Calculated properties

| compound | space group | case | theory | remark | me* [m_0] |
|---|---|---|---|---|---|
| rhombohedral Zn₃S₂Te | R3, rhombohedral | - | GLLB-SC | - | 0.19 |
| I-copper tungsten sulfide | - | atomically thin sheet, thickness of 3 layers | PBE+D3(BJ) | - | 0.75 |
| rhombohedral CdPbSSe | R3m, rhombohedral | - | vdW-DF-cx | - | 0.21 |
| trigonal GaInS₂ | P3̄m1, trigonal | atomically thin sheet, thickness of 2 layers | PBE+D3(BJ) | - | 0.21 |
| trigonal Ti₃Sr₂BaO₉ | P3m1, trigonal | - | PBEsol | - | 0.68 |
| monoclinic W₃S₄Se₂ | Cm, monoclinic | - | LDA | doubtful | 0.51 |
| orthorhombic Hf₃Si₃N₈ | Imm2, orthorhombic | - | PBEsol | - | 0.52 |
| cubic CaBaLi₂H₆ | Fm3̄m, cubic | - | LDA | - | 0.40 |